Formula; Case; Theory; Remark; Result
amorphous Si3N4 with 4.3 F and 4.3 NH per nm²; (cyclopentadienyl)tris(dimethylamido)hafnium adsorbed, 1.16 nm² cell; transition-state theory on HSE06-D3(BJ)//r²SCAN+rVV10; "not checked against measurements; one patch of a glass that a learned potential made; the adsorbed molecule has a nearly broken bond; the slab has a lower form"; "log10 of the rate constant for non-dissociative desorption in s⁻¹ at 150 °C 9.7; log10 of the rate constant for non-dissociative desorption in s⁻¹ at 250 °C 12.2"
OH⁻ formation from gaseous PdO(OH) by electron-induced ion-pair dissociation, leaving PdO⁺; -; ωB97M-V//ωB97X-D3(BJ); not checked against measurements; thermodynamic threshold energy at 0 K 9.72 eV